crystal & case & method & remark & surface-normal component of the infrared intensity per cell [km/mol] \\
\hline
otherwise H-covered Si(001)-2×1 & band of the Ge-Cl stretch of Cl bonded to Ge (one mode per cell) at the reacting site after the step SiH2Cl2(g) → SiH2Cl* + Cl* (at neighbouring atoms of two dimers in one row (bare Ge and bare Ge)), 2.4 nm² cell & r²SCAN+rVV10 & not checked against measurements; this method's intensities are noisy on Si and Ge, and weak ones by twofold or more; the product may have lower forms & 13 \\
OH-terminated α-cristobalite SiO$_{2}$(101) with 4.9 single Si-OH groups per nm² & band of the bend of OH bonded to Hf and Si (the lower in wavenumber of 2 such; one mode per cell) at the reacting site before the step Hf-O-H* + HfCl4 → Hf-O-HfCl3* + HCl (earlier: HfCl4 binds at O-H and loses Cl as HCl, then H2O replaces the grafted group's Cl with OH, releasing HCl (three times)), cell area 1.6 nm² & r²SCAN+rVV10 & not checked against measurements; less sure, as it couples to atoms that were held & 16 \\